{"formula": "polar Pca2₁ HfO2 containing Be on 3.12% of cation sites together with compensating O-site vacancies on 1.56% of O sites", "case": "film orientation (111), biaxial strain 0%, one Hf31BeO63 SQS, switching path: uniform, polar ↔ spacer layer swap", "xc": "GGA-PBEsol", "remark": "not checked against measurements", "total energy change on polarization reversal with the dopant configuration frozen [meV per formula unit]": -3.5, "half of the polarisation reversal 2P_s along the c-axis [μC cm⁻²]": 48.0}
{"formula": "polar Pca2₁ ZrO2 containing In on 6.25% of cation sites together with compensating O-site vacancies on 1.56% of O sites", "case": "film orientation (001), biaxial strain -2%, one Zr30In2O63 SQS, switching path: uniform, polar ↔ spacer layer swap", "xc": "GGA-PBEsol", "remark": "the same calculation in r2SCAN+rVV10 missed its lab check; real films switch at far lower fields", "theoretical intrinsic coercivity from the steepest slope of the polarization-reversal path, forward [MV/cm]": 7.9, "intrinsic coercive field from the maximum slope of the switching path, backward [MV/cm]": 6.8}
{"formula": "interstitial H near the interface of Si3N4 on GaN(1-100)", "case": "0.0 Å into the GaN from interface 2, bonded to 1 N at charge +1, bonded to 1 Si at charge -1", "xc": "HISS", "remark": "one site in one model; a metastable level in HSE06; the defect moves or rebonds away from this site; the H stays a proton, with its electrons on the stack's own atoms; its depth differs with its charge; the same calculation in HSE06 missed its lab check", "Et − Ev (0/-1), GaN [eV]": 3.45}
{"formula": "H loss from SiH3CH3* to give SiH2CH3* and H* on the Si-terminated (112) facet of tetragonal-phase WSi2 already carrying 8.0 Cl adatoms per nm²", "case": "1.24 nm² surface supercell", "xc": "harmonic transition-state theory on RPBE//rev-vdW-DF2", "remark": "the surface itself rearranges; the layer rearranges into a higher form than its reference, and a lower one may exist; the layer rearranges into a lower form than its reference; the layer has a lower arrangement that the search missed; counts from the reactant's rearranged layer; the top may be too high, as its layer is in a higher form than the reactant's; may include a further rebuilding of the surface", "log10 of the reverse rate constant in s⁻¹ at 300 °C, per site at unit coverages": -1.5}
{"formula": "Ga2O3 in the amorphous phase", "case": "Ga atom (bonded to 4 O; to 5 O without the defect; 2.27 Å from the defect) at an O vacancy holding one H (charge +1; as H on metal; the missing O was bonded to 3 Ga; nearest metals Ga at 1.7 Å, Ga at 2.1 Å, Ga at 2.3 Å, Ga at 3.3 Å and Ga at 3.3 Å)", "xc": "r²SCAN", "remark": "such values missed their lab check; a learned potential made the glass", "⁷¹Ga quadrupole coupling constant (C_Q) [MHz]": 31.9, "ηQ": 0.40}
{"formula": "elementary step *SiBr2I → *SiBr2 + *I on the Si/Ti-terminated (131) facet of TiSi2 (C54 structure, a < b < c)", "xc": "harmonic transition-state theory on rev-vdW-DF2", "remark": "this method missed its lab check on barriers; a reactant or product has no intact minimum", "log₁₀ of the forward rate constant kf (s⁻¹) at 200 °C": 12.1, "log₁₀ of the forward rate constant kf (s⁻¹) at 300 °C": 12.2, "log₁₀ of the forward rate constant kf (s⁻¹) at 400 °C": 12.2}
{"formula": "zirconium silicate", "sg": "I41/amd, tetragonal", "case": "complex formed by a La-on-Zr substitution and a N-on-O substitution, charge +1, spin 1/2, about C1 symmetry, nucleus: La with 7 O at 2.29 to 2.47 Å and 1 N at 2.64 Å, part of the defect, 2.64 Å from the atom with the most spin", "xc": "PBEsol on HSE06 geometries", "remark": "a lower, rearranged state exists", "Voronoi spin population of the atom [electrons]": 0.019}
{"formula": "otherwise H-covered Si(001)-2×1", "case": "reaction Ge2H5* + H* → GeH2* + GeH4(g) (elimination from an adsorbed fragment; the group's GeH3 leaves with the other site's H, and its Ge atom bonds to that site) at the two atoms of one dimer (Ge-Ge2H5 and Ge-H), 2.36 nm² cell", "xc": "r2SCAN+rVV10", "zero-point-energy contribution to the activation barrier [eV]": -0.09}
{"formula": "amorphous oxide with a metal composition of In:Ga:Zn = 5:1:6", "case": "Zn atom (bonded to 5 O; 3.65 Å from the defect) at an O vacancy with one H 2.0 Å away (charge -1; as H on metal; the missing O was bonded to 1 In, 1 Ga and 1 Zn; the metals nearest to the vacant site are Zn at 1.6 Å, Ga at 1.7 Å, In at 2.3 Å, Zn at 3.4 Å and In at 3.4 Å)", "xc": "HSE06 on r2SCAN geometries", "remark": "such values missed their lab check; a learned potential made the glass; it may ionize in a larger cell; metals trap two of the electrons, and in HSE06 such forms are almost never as stable as charge +1", "⁶⁷Zn C_Q [MHz]": -15.1}
{"formula": "carbon", "sg": "Fd-3m, cubic", "case": "complex formed by substitutional As and interstitial C, charge +2, spin 1/2, about Cs symmetry, nucleus: C with 4 C at 1.35 to 1.55 Å, 2.3 Å from the atom with the most spin", "xc": "HSE", "smallest-magnitude principal value of the ¹³C hyperfine tensor [MHz]": 30.6, "A(¹³C) principal value (second largest in magnitude) [MHz]": 31.1, "principal ¹³C hyperfine coupling constant of largest magnitude [MHz]": 41.6, "part of the ¹³C hyperfine constant a_iso due to core-electron spin polarization [MHz]": -2.62}
{"formula": "monoclinic HfO2", "sg": "P21/c", "case": "Al on Hf's site next to Ti on Hf's site, charge 0, spin 1/2, about C1 symmetry, nucleus: Ti with 7 O at 1.89 to 2.31 Å, part of the defect, 2.24 Å from the atom with the most spin", "xc": "DD-PBE0 on HSE06 geometries", "remark": "a lower, rearranged state exists", "Voronoi spin population of the atom [electrons]": -0.021}
{"formula": "an O vacancy near the interface of Si2N2O on Si(001)", "case": "4.0 Å into the amorphous Si2N2O from interface 1, at a site bonded to 2 Si", "xc": "HSE", "remark": "one site in one model; one charge is only metastable; this method missed its lab check; includes rebonding", "total mass-weighted displacement, +2/0 [amu^½ Å]": 10.5}
{"formula": "α-cristobalite SiO2(101) with 4.9 single silanols per nm²", "case": "band of the Si-O stretch of O bonded to Hf and Si (mixed with the bend of OH bonded to Hf and Si; one mode per cell) at the reacting site after the step O-HfCl2(OH)* + H2O → O-HfCl(OH)2* + HCl (earlier: HfCl4 binds at O-H and loses Cl as HCl, then H2O replaces the grafted group's Cl with OH, releasing HCl), 1.6 nm² cell", "xc": "r2SCAN+rVV10", "remark": "not checked against measurements; the product may have lower forms", "out-of-plane IR intensity per cell [km/mol]": 56}
{"formula": "H-passivated 2×1 Si(100) surface with each dimer atom capped by a single H", "case": "one impact of a neutral 50 eV Ar atom, incident at 55° from the normal, on a line that passes 1.07 Å from H 1.4 Å above the top and 1.85 Å from Si at the top, slab at 0 K, at the moment of the greatest force on the projectile", "xc": "PBEsol on r2SCAN geometries", "remark": "not checked against measurements; one trajectory, not a mean", "potential energy change ΔE_pot from the resting slab and far-off projectile [eV]": 19.24}
{"formula": "CO-precovered Mo(321) (7.2 CO per nm²) with adsorbed MoO2Cl2", "case": "1.11 nm² surface supercell", "xc": "rev-vdW-DF2", "remark": "the layer rearranges into a higher form than its reference, and a lower one may exist; it may split as it lands", "nearest-neighbor distance from adsorbate Mo to surface Mo [Å]": 2.60, "minimum adsorbate–surface Cl–Mo distance [Å]": 2.51, "minimum adsorbate–surface O–Mo distance [Å]": 2.00, "maximum Mo-Cl bond length within the adsorbate [Å]": 2.50, "maximum Mo-O bond length within the adsorbate [Å]": 2.06}
{"formula": "Si–O bond cleavage in SiF3-OSiH3 (a cluster model of SiO2) by HF2⁻ in aqueous solution", "case": "without additional explicit water molecules, etchant 1 mol L⁻¹, associative route", "xc": "r2SCAN-D4/SMD//B3LYP-D4", "remark": "this method missed its lab check; with so few waters the barrier may be far off", "activation free energy at 25 °C (largest rise from the reactants or any earlier minimum) [kJ/mol]": 55.0, "log₁₀(k_TST/s⁻¹) per bond (25 °C, [etchant] = 1 M)": 3.2}
{"formula": "amorphous InGaZnO4 surface carrying 6.9 × 10¹⁴ OH/cm²", "case": "band of the O-H stretch of OH bonded to Ga and In (mixed with the O-H stretch of OH bonded to two Zn; one mode per cell) at the reacting site after the step O-H* + O-SiH3* → (O)2SiH2* + H2 (earlier: SiH3(NiPr2) binds at O-H and loses NiPr2 as HNiPr2), 1.2 nm² supercell", "xc": "r2SCAN+rVV10", "remark": "not checked against measurements; one small patch, and a learned potential made the glass; the product may have lower forms", "out-of-plane IR intensity per cell [km/mol]": 1.3}
{"formula": "B/P co-doped amorphous silica (3 B and 2 P per 14 Si, Si28B6P4O75 supercell)", "case": "reaction P-O + HCl → P-Cl + H-O of one molecule with one P-O bond, for cleavage of an individual 1.56 Å P–O bond chosen for a low-lying transition state, target P bearing 4 O, departing O shared by 1 P and 1 Si, bridging angle 134°", "xc": "r2SCAN+rVV10", "remark": "this method missed its lab check on reaction energies; the glass is a bond-switching model", "ΔE_rxn (vs. free molecule + empty glass, negative = favourable) [eV]": 0.63}
{"formula": "bixbyite indium oxide", "sg": "Ia-3, cubic", "case": "complex formed by a Zn-on-In substitution and a vacancy on the In sublattice, at In sites with 6 O neighbors (average 2.18 Å) and 6 O neighbors (average 2.19 Å), spin moment 4 μB in the +2 charge state and 3 μB in the +1 charge state", "xc": "HISS", "remark": "the same atoms are lower as another defect; the spin is unsure; such barriers missed their lab check, and real ones can be far lower", "electron capture barrier from Marcus theory (initial charge state +2) [eV]": 0.39}
{"formula": "Al(CH3)3 adsorbed on Al/Sc-terminated Al3Sc(111) precovered with 7.7 Br per nm²", "case": "1.16 nm² cell", "xc": "r2SCAN+rVV10//rev-vdW-DF2", "remark": "the same calculation in rev-vdW-DF2 missed its lab check on clean surfaces", "Ead (negative = bound) [eV]": -0.50}
{"formula": "beta-Si3N4", "sg": "P63/m", "case": "C on Si's site next to Ge on Si's site, net spin 0 μB at charge -2 and 1 μB at charge -3, in a metastable form at charge -2", "xc": "DD-r2SCAN", "remark": "one charge is never the lowest (negative U); such values missed their lab check", "optical ionization energy (vertical) for electron detrapping from charge -3 [eV]": 2.95, "vertical photoluminescence energy for hole capture at charge -3 [eV]": 4.00}
{"formula": "dangling bond of Ge3≡Ge• type near the Ge(001)/GeO2 interface", "case": "0.9 Å into the Ge from interface 1, total charge 0, reaction: among the atoms of Ge• + NH3, a step that breaks Ge-Ge and N-H and forms Ge-H and Ge-N", "xc": "LC-ωPBE", "remark": "one path at one site in one model; an end point may not be fully relaxed; may include a change elsewhere in the stack; not checked against measurements", "formation energy of the initial state from the neutral dangling bond and gas-phase NH3 [eV]": -0.16}
{"formula": "adsorbed Si2H6 reacting with adsorbed I to give adsorbed SiH3SiH2 plus adsorbed HI on the Si-terminated (10-12) surface of NbSi2 precovered with 5.2 I per nm²", "case": "1.53 nm² surface supercell", "xc": "RPBE//rev-vdW-DF2", "remark": "not checked against measurements; the surface itself rearranges; an adsorbed state may be short-lived; the layer rearranges into a higher form than its reference, and a lower one may exist", "reaction energy with each species adsorbed separately [eV]": 0.46}
{"formula": "gaseous W(NtBu)(NMe2)", "case": "name: (tert-butylimido)(dimethylamido)tungsten", "xc": "binary-encounter-Bethe (BEB) theory on G0W0 levels//ωB97X-D3(BJ)", "remark": "not checked against measurements; a ground state's spin is unsure", "total cross section for ionization by electron impact at 8 eV [Å²]": 0.212, "total cross section for ionization by electron impact at 10 eV [Å²]": 1.38, "total cross section for ionization by electron impact at 12 eV [Å²]": 2.97, "total cross section for ionization by electron impact at 15 eV [Å²]": 6.31, "total cross section for ionization by electron impact at 20 eV [Å²]": 12.9, "total cross section for ionization by electron impact at 30 eV [Å²]": 21.8}